Within r²SCAN+rVV10, an unsupported (001) thin film of β-phase (C2/m) Ga2O3 with a thickness of 6 cation layers (indexed on a 12.2 × 3.0 × 5.8 Å cell, 2×1 cell, with 2 × (O replaced by NH) on each face per 37 Å² cell) (remark: not checked against measurements; sensitive to the arrangement of H; the k-mesh can miss a band edge) is found to have an electron affinity (from the bulk band edge, mean of both faces) of 4.42 eV.
An inhibitor layer of pyrrole (bound by pyrrole + OH* → C4H4N* + H2O) on OH-terminated amorphous SiO2 (4.1 OH nm⁻²) (1.45 nm² cell) was studied in HSE06-D3(BJ)//r²SCAN+rVV10 (remark: r2SCAN+rVV10 missed its lab check on layers' densities and losses; one patch of a glass that a learned potential made; the full layer is unfavourable at 200 °C and 100 Pa; the slab has a lower form; this layer may not form), where its saturation coverage (until sites run out or further molecules gain over 0.6 eV less than the first) equals 2.8 molecules per nm².